Compound & System & Theory & Remark & Result \\
\hline
hydroxylated (101) face of α-cristobalite SiO$_2$ with 4.9 OH nm⁻² present as single silanols & band of the symmetric N-C stretch of CH3 bonded to N (mixed with the rock of CH3 bonded to N; Si-N stretch of N bonded to two C and Si; the higher in wavenumber of 2 such; one mode per cell) at the reacting site after the step Hf-O-H* + SiH(NMe2)3 → Hf-O-SiH(NMe2)2* + HNMe2 (earlier: HfCl4 binds at O-H and loses Cl as HCl, then H2O replaces the grafted group's Cl with OH, releasing HCl (three times)), 1.6 nm² supercell & rev-vdW-DF2 & not checked against measurements; the product may have lower forms & infrared intensity (per cell, field normal to the surface) 25 km/mol \\
fully OH-passivated Si(111) (one group on each first-layer atom) & band of the Mo-Cl stretch of Cl bonded to Mo (mixed with the torsion of OH bonded to Si; skeletal bend at Mo bonded to Cl and three O; one mode per cell) at the reacting site after the step O-H* + MoO2Cl2 → O-MoO2Cl* + HCl, 1.2 nm² supercell & r2SCAN+rVV10 & not checked against measurements; an idealized termination; the product may have lower forms & infrared intensity (per cell, field normal to the surface) 19 km/mol \\
β-Si3N4(0001) with 6.0 NH2 and 6.0 NH per nm² & band of the symmetric N-H stretch of hydrogen-bonded NH2 bonded to Hf and Si (one mode per cell) at the reacting site after the step N-H* + HfI4 → N-HfI3* + HI, 1.5 nm² cell & DFT-PBEsol & not checked against measurements; the product may have lower forms; rough, from few k-points & infrared intensity (per cell, summed over both in-plane directions) 250 km/mol \\